First-principles data

Formula  System  Method  Remark  Isotropic ⁷⁵As hyperfine coupling a [MHz]  Axial ⁷⁵As hyperfine coupling b (A∥ = a + 2b) [MHz]
gallium arsenide  Cr_Ga, charge 0, spin 3/2, about C3v symmetry, nucleus: As with 4 Ga at 2.45 to 2.46 Å, 6.18 Å from the atom with the most spin, mean of 6 alike  PBEsol on HSE06 geometries  the isotropic part lacks core polarization; in a test radical the isotropic part was over 25% off the all-electron value  1.01  -1.90